Simulation summary

Crystal & Symmetry & Case & Theory & Remark & Result \\
\hline
Cu$_2$CdGeTe$_2$S$_2$ & Fmm2 & n-type carriers & r²SCAN+SOC & The undoped crystal's own electrons and holes change the coefficient by 10 μV/K or more up to 10¹⁹ per cm³ at 600 K and up to 10¹⁹ at 900 K, and the second set's often at heavier doping and lower temperature too. Those values hang on the gap, and on giving electrons and holes the same relaxation time. r2SCAN usually makes a gap too narrow. HSE06 gives these bands a gap of 0.72 eV & Seebeck coefficient at 600 K (doping 1e+18 per cm³) -127 μV/K; Seebeck coefficient at 600 K (doping 1e+19 per cm³) -211 μV/K; Seebeck coefficient at 600 K (doping 1e+20 per cm³) -104 μV/K \\
OsSbTe & P2$_1$/c & p-type carriers & r²SCAN+SOC & The undoped crystal's own electrons and holes change the coefficient by 10 μV/K or more up to 10¹⁹ per cm³ at 900 K, and the second set's often at heavier doping and lower temperature too. Those values hang on the gap, and on giving electrons and holes the same relaxation time. r2SCAN usually makes a gap too narrow. HSE06 gives these bands a gap of 1.34 eV & Seebeck coefficient at 600 K (doping 1e+18 per cm³) 720 μV/K; Seebeck coefficient at 600 K (doping 1e+19 per cm³) 524 μV/K; Seebeck coefficient at 600 K (doping 1e+20 per cm³) 328 μV/K; Seebeck coefficient at 600 K (doping 1e+21 per cm³) 145 μV/K \\